Simulation summary

With r2SCAN meta-GGA, we obtain for a (010)-oriented AgInW2O8 surface (P2/c) (top layer 4 O, then AgIn, from the bulk band edges) an E_vac − E_CBM of 3.88 eV.